Task: estimate the RPBE result for Mn transport along the Σ11 (113)/[1-10] symmetric tilt grain boundary in face-centred cubic Rh (remark: the same calculation in r2SCAN missed its lab check).
Answer: energy of substitutional Mn above the most favourable Mn configuration there 0.00 eV, energy of the Mn_Rh–V_Rh pair relative to the most stable Mn state there 1.35 eV and energy of interstitial or interstitialcy Mn above the most favourable Mn configuration there 2.31 eV

Q: What does RPBE give for Mn diffusion along the Σ19 (331)[1-10] symmetric tilt grain boundary in fcc Cu (remark: the same calculation in r2SCAN missed its lab check)?
A: The energy of substitutional Mn above the most favourable Mn configuration there is 0.00 eV, the energy of the Mn_Cu–V_Cu pair relative to the most stable Mn state there is 0.43 eV and the energy of interstitial or interstitialcy Mn above the most favourable Mn configuration there is 0.65 eV.